Compound	System	Method	Remark	Result
Cu(100), with half a layer of Cl in fourfold hollows (c(2×2))	reaction SiMe3(NMe2) → C5H14NSi* + H* (by C-H scission, on the surface's metal atoms; SiMe3(NMe2) = (dimethylamino)trimethylsilane), cell footprint 1.01 nm²	RPBE//r²SCAN+rVV10	r2SCAN+rVV10 missed its lab check on barriers	activation barrier (from the adsorbed state) 2.10 eV; transition-state energy (relative to the separated reactants) 2.44 eV
α-cristobalite SiO2(101) with 4.9 single Si-OH groups per nm²	etch step (*O)3Si(OH) + HF(g) → (*O)3SiF + H2O(g) (HF replacing OH, with a neighbouring group of the surface as the proton's relay), simulation cell with a 1.63 nm² cross-section parallel to the surface	RPBE//r²SCAN+rVV10	r2SCAN+rVV10 missed its lab check on barriers	activation barrier (from the adsorbed state) 2.16 eV; transition-state energy (relative to the separated reactants) 1.76 eV; reverse barrier (from the adsorbed products) 2.12 eV
Cl-terminated Si(100)-(2×1) (one Cl per dimer atom)	etch step (*Si)2(*SiCl)Si• + NF3(g) → (*Si)2(*SiCl)SiF + NF2(g) (the dangling bond taking F from NF3), computational cell spanning 1.18 nm² in the surface plane	RPBE//r²SCAN+rVV10	r2SCAN+rVV10 missed its lab check on barriers; semilocal DFT tends to lower or remove radicals' barriers	activation barrier (from the adsorbed state) 0.08 eV; transition-state energy (relative to the separated reactants) 0.16 eV; reverse barrier (from the adsorbed products) 3.05 eV; overall barrier (largest rise from any state to a later one, desorption included) 0.16 eV
bare Mo(110)	reaction NMe2* + H* → HNMe2 (ligand's removal by adsorbed hydrogen; following HNMe2 → NMe2* + H*), 1.12 nm² cell	rev-vdW-DF2//r²SCAN+rVV10	not checked against measurements	activation barrier 1.61 eV; overall barrier (largest rise from any state to a later one, desorption included) 2.10 eV